Simulation summary

compound  system  theory  remark  result
gas-phase reaction LaCp3 + NH3 → LaCp2(NH2) + CpH  -  ωB97M(2)//PBE0-D3(BJ)  not checked against measurements  reaction enthalpy at 298 K 137.7 kJ/mol
gaseous c-Si6H12  name: cyclohexasilane  binary-encounter-Bethe (BEB) theory on Hartree-Fock orbitals with an ωB97M-V threshold  not checked against measurements  total electron-impact ionization cross section at 10 eV 0.105 Å²; total electron-impact ionization cross section at 12 eV 1.25 Å²; total electron-impact ionization cross section at 15 eV 4.85 Å²; total electron-impact ionization cross section at 20 eV 11.1 Å²; total electron-impact ionization cross section at 30 eV 19.2 Å²; total electron-impact ionization cross section at 50 eV 23.9 Å²